| crystal | case | functional | remark | result |
|---|---|---|---|---|
| reaction Mo(Cp)* + H* → Mo* + CpH* on Mo(321) | - | rev-vdW-DF2 | this method puts whole depositions too far uphill | reaction energy relative to isolated adsorbed species, without coadsorbate interactions 0.90 eV |
| H$_{2}$* → 2 H* on C$_{2}$H$_{5}$-precovered Ru(0001) (3.9 C$_{2}$H$_{5}$/nm²) | surface cell area 1.02 nm² | optB88-vdW//rev-vdW-DF2 | not checked against measurements; an adsorbed state may be short-lived | reaction energy relative to isolated adsorbed species, without coadsorbate interactions -0.47 eV |
| normal-density amorphous SiO$_{2}$ generated by bond switching | reaction Si-O + NH3 → Si-NH2 + H-O of one molecule with one Si-O bond, at a typical Si–O–Si linkage of 157°, breaking bond 1.62 Å, target Si bonded to 4 O, leaving O to 2 Si | PBE0-D3(BJ) on r2SCAN+rVV10 geometries | the same calculation in r2SCAN+rVV10 missed its lab check on reaction energies; the glass is a bond-switching model | energy of reaction from the separated gas molecule and glass, negative when energetically favored 1.31 eV |